Crystal & Case & Functional & Remark & Mean static relative permittivity at constant strain & Minimum principal value of the static relative permittivity tensor at fixed strain & Middle principal static relative permittivity at fixed strain & Largest principal static εr at constant strain \\
\hline
tetragonal (P42/nmc) ZrO2 with Ba on 6.25% of the cation sites and Nb on 12.5% of the cation sites & stress-free, one quasi-random Zr26Nb4Ba2O64 cell & r2SCAN+rVV10 & this method missed its lab check; the tetragonal cell is distorted, and is tetragonal only on average; the cell is held, and may deform if free & 36.8 & 20.1 & 40.0 & 50.3 \\
terbium-doped ZrO2, monoclinic P21/c polymorph, 12.5% cation-site substitution, 3.12% of O sites vacant as compensation & fully relaxed, single Zr28Tb4O62 SQS & HSE & - & 19.3 & 16.8 & 19.7 & 21.3 \\